Ca₃Cd₂As₂Se₂ [R-3m] was studied in r²SCAN, where its electronic contribution to the dielectric constant from r2SCAN equals 7.73.
Within r²SCAN, RbNbSe2 [Pnma] is found to have an electronic contribution to the dielectric constant from r2SCAN of 8.16.
Cd2HfSiO6 [P21/c] was studied in r²SCAN, where its electronic contribution to the dielectric constant from r2SCAN equals 4.44.
sulvanite-type copper tantalum sulfide [P-43m] was studied in r²SCAN, where its electronic contribution to the dielectric constant from r2SCAN equals 5.81.
Within r²SCAN, Mg₃WO₆ [R-3] is found to have an electronic contribution to the dielectric constant from r2SCAN of 3.82.
rock-salt rubidium fluoride was studied in r²SCAN, where its electronic contribution to the dielectric constant from r2SCAN equals 2.04. When RbF (Fm-3m) is measured, the electronic permittivity is 2 (square of refractive index).
Within r²SCAN, Cs₂AgScCl₆ [Fm-3m] is found to have an electronic contribution to the dielectric constant from r2SCAN of 3.30.
ordered Mg₅.₇₅Zn₀.₂₅SbAsN₂ [Amm2] was studied in r²SCAN, where its electronic contribution to the dielectric constant from r2SCAN equals 9.66.